- unsupported (001) nanosheet comprising 6 cationic layers of antipolar Pbca-ZrO2, indices referred to a 10.1 × 5.3 × 5.1 Å cell, clean surfaces, 2 Gd substituting for Zr and 1 O vacancy per 53 Å² surface cell, dopants in the second cation layer from the surface: PBEsol on r2SCAN+rVV10 geometries (remark: not checked against measurements) solution energy (taking up bixbyite Gd2O3 and giving off monoclinic ZrO2) -0.413 eV per Gd, change on doping in the vacuum-level step (face near the dopants minus far face) 1.03 eV
- unsupported (001) nanosheet comprising 6 cationic layers of antipolar Pbca-Hf0.5Zr0.5O2, 10.0 × 5.2 × 5.1 Å cell for indexing, Hf and Zr alternating by plane, bare, 2 Gd replacing Hf and 1 V_O per 53 Å² cell, dopants in the middle layers of the film: PBEsol on r2SCAN+rVV10 geometries (remark: not checked against measurements; the doped film is only metastable; includes a rearrangement of a face) solution energy (taking up bixbyite Gd2O3 and giving off monoclinic HfO2) 0.242 eV per Gd, magnitude of the change on doping in the vacuum-level step 0.46 eV